crystal & case & theory & remark & result \\
\hline
Ru(0001) on CaZrO3(001) (orthorhombic perovskite structure) & - & r2SCAN+rVV10 & - & vertical distance across the interface 1.75 Å \\
I-42d AgAlTe2(103) on I-42d AgInSe2(103), fit 3 & - & r2SCAN+rVV10 & - & interfacial separation energy per unit area 1.24 J m-2; minimum distance across the interface 2.39 Å; interface dipole 0.24 eV \\
a-Y$_{0.8}$Al$_{0.2}$O$_{1.5}$ on a Si substrate & - & dielectric-dependent PBE0 & a learned potential made the glass; this method failed its lab check & calculated insulator band gap 6.096 eV \\
tetragonal SrO$_2$ (001)/hexagonal PrBr$_3$ (10$\bar{1}$1) & - & r2SCAN+rVV10 & - & work of separation (WoS) 0.23 J m-2; minimum interfacial distance 3.12 Å; interface dipole 0.12 eV \\
orthorhombic YGe (001)/hexagonal GaN (10$\bar{1}$0) & - & r2SCAN+rVV10 & - & minimum interfacial distance 2.26 Å; interface dipole -1.13 eV \\
Al0.625Ga0.375As/AlAs0.375P0.625 on AlAs0.6875P0.3125(001) & - & HSE06 with spin–orbit coupling & - & CBO (AlAs$_{0.375}$P$_{0.625}$ relative to Al$_{0.625}$Ga$_{0.375}$As) -0.408 eV; VBO (Al$_{0.625}$Ga$_{0.375}$As relative to AlAs$_{0.375}$P$_{0.625}$) 0.515 eV; calculated energy gap of Al$_{0.625}$Ga$_{0.375}$As 1.875 eV; calculated energy gap of AlAs$_{0.375}$P$_{0.625}$ 1.981 eV \\
YIr/GaAs (110) Schottky contact & - & r²SCAN & - & interfacial energy γ -0.15 J m-2 \\
N_Si at the A-type CoSi$_2$/Si(111) interface & incorporated dose: 1.95x10^14 at/cm2 & HSE06 & another sort of site lies lower; an idealized interface; the same calculation in r2SCAN failed its lab check & n-type Schottky barrier Φ$_{Bn}$ 0.53 eV; hole barrier height 0.63 eV \\
β-Al$_{0.75}$In$_{0.25}$GaO$_3$/β-(Al$_{0.75}$Ga$_{0.25}$)$_2$O$_3$ heterostructure, pseudomorphic on β-Al$_{0.5}$Ga$_{1.5}$O$_3$($\bar{2}$01) & - & a dielectric-dependent hybrid with spin–orbit coupling & this method failed a lab check: barrier for holes & VBO (β-Al0.75In0.25GaO3 relative to β-(Al0.75Ga0.25)2O3) 0.463 eV \\
Pt (111) coating on Ti$_5$Si$_3$ (10$\bar{1}$0) & - & r2SCAN+rVV10 & this method failed its lab check & interfacial cleavage energy 5.29 J m-2; interfacial work of adhesion (bounded above by 2γ of the metal) 4.20 J m-2; equilibrium contact angle 0 degrees \\
P6/mmm YSi2(10-10) on F-43m GaP(110) & - & r2SCAN+rVV10 with HSE06 band edges & this method failed a lab check: a barrier's change between two metals on one substrate & Schottky barrier height for electrons 1.14 eV; Schottky barrier height for holes 1.08 eV \\
MgCu2 on O-terminated diamond(111) & - & r²SCAN & - & interfacial energy γ -3.64 J m-2 \\
tetragonal TiAlN$_2$ (110) [rock salt (100)]/orthorhombic Sr$_2$Si (001) & - & r2SCAN+rVV10 & this method failed a lab check: work of separation & work of separation (WoS) 0.89 J m-2 \\
crystalline TaAlN$_2$/a-Al$_2$O$_3$ interface, with 7 O/nm² at the interface & - & r2SCAN with HSE06 band edges & a learned potential made the glass; doubtful & Schottky barrier height for holes 3.985 eV \\
Te in place of Ge at the interface of Al(001) on Ge(001) & 1.55×10¹⁴ per cm² & HSE06 & a lone dopant may differ; an idealized interface; the same calculation in r2SCAN failed its lab check & electron barrier change due to interface doping, Φ$_{Bn}$(doped) − Φ$_{Bn}$(clean) -0.03 eV \\
ML α-In$_2$Se$_3$ (octahedral In down) on a Ti (10$\bar{1}$1) electrode & - & r2SCAN+rVV10 with HSE06 band edges & the sheet didn't stay whole; this method failed a lab check: a barrier's change between two contacts, against spectra & Schottky barrier height for electrons 0.104 eV; Schottky barrier height for holes 1.433 eV \\
tetragonal In (101)/tetragonal Dy$_2$O$_2$Te (101) & - & r2SCAN+rVV10 & this method failed a lab check: work of separation & work of separation (WoS) 0.75 J m-2 \\
rhombohedral PtCoO$_2$ (01$\bar{1}$2)/hexagonal Mg (0001) & - & r2SCAN+rVV10 & - & work of separation (WoS) 2.58 J m-2; minimum interfacial distance 2.02 Å; work function difference (PtCoO$_2$ minus Mg) 1.21 eV \\
Os (0001) coating on CaTiO$_3$ (001) & - & r2SCAN+rVV10 & - & vertical distance across the interface 1.69 Å \\
monoclinic TlAsS$_2$ (001)/cubic AlAs (110) & - & r2SCAN+rVV10 & - & work of separation (WoS) 0.34 J m-2; minimum interfacial distance 2.33 Å; interface dipole -0.84 eV \\
hexagonal Al$_5$C$_3$N (0001)/rhombohedral KNdTe$_2$ (0001) & - & r2SCAN+rVV10 & - & work of separation (WoS) 0.23 J m-2; minimum interfacial distance 3.22 Å; interface dipole 0.80 eV \\
tetragonal Ba$_3$In$_2$O$_6$ (001)/hexagonal MnTe (10$\bar{1}$0) & - & r2SCAN+rVV10 & - & work of separation (WoS) 0.26 J m-2; minimum interfacial distance 3.69 Å; interface dipole -0.34 eV \\
largely disordered Ca$_3$Ru/a-Al$_2$O$_3$ interface & - & r²SCAN & a learned potential made the glass; this method failed its lab check & EWF 3.143 eV \\
AlGaP (50% Al)/Al$_{0.5625}$Ga$_{0.4375}$As$_{0.3125}$P$_{0.6875}$ heterostructure, pseudomorphic on GaP(001) & - & HSE06 with spin–orbit coupling & - & CBO (Al$_{0.5625}$Ga$_{0.4375}$As$_{0.3125}$P$_{0.6875}$ relative to Al$_{0.5}$Ga$_{0.5}$P) -0.028 eV; VBO (Al$_{0.5}$Ga$_{0.5}$P relative to Al$_{0.5625}$Ga$_{0.4375}$As$_{0.3125}$P$_{0.6875}$) -0.239 eV; calculated energy gap of Al$_{0.5}$Ga$_{0.5}$P 2.213 eV; calculated energy gap of Al$_{0.5625}$Ga$_{0.4375}$As$_{0.3125}$P$_{0.6875}$ 1.946 eV \\
hexagonal AlN (10$\bar{1}$0)/W (100) [Im$\bar{3}$m] & - & r2SCAN+rVV10 & an idealized interface; this method failed its lab check & clamped-ion interfacial 1/C -1.9 m²/F; clamped-ion equivalent oxide thickness change ΔEOT -0.7 Å \\
hexagonal YSi$_2$ (10$\bar{1}$0)/rhombohedral InGaZnO$_4$ (11$\bar{2}$0) & - & r2SCAN+rVV10 & - & minimum interfacial distance 1.68 Å; interface dipole 0.55 eV \\
PtPb$_4$/AlGaAs$_2$ (001) Schottky contact & - & r²SCAN & - & interfacial energy γ 0.68 J m-2 \\
cubic MgCu$_2$ (110) contact to orthorhombic BeSiN$_2$ (010) & - & r2SCAN+rVV10 with HSE06 band edges & this method failed a lab check: a barrier's change between two metals on one substrate & Schottky barrier height for electrons 3.49 eV; Schottky barrier height for holes 3.01 eV \\
Ta$_2$Si/β-Ga$_2$O$_3$ (010) Schottky contact & - & r²SCAN & - & interfacial energy γ 1.66 J m-2 \\
Te-on-Sb substitutional defect at the interface of InAs on (001)-oriented GaSb & incorporated dose: 1.33x10^14 at/cm2 & HSE06 & - & segregation energy from bulk GaSb -0.16 eV \\
α-FeSi$_2$/InAs (110) Schottky contact & - & r²SCAN & - & interfacial energy γ 1.75 J m-2 \\
ML HfS$_2$ on a NiAl (110) electrode & - & r2SCAN+rVV10 & - & rigid work of separation 0.614 J m-2; out-of-plane spacing between the 2D layer and the electrode 2.368 Å; work function Φ of the contact 4.887 eV; shift of the vacuum level caused by the 2D overlayer 0.096 eV \\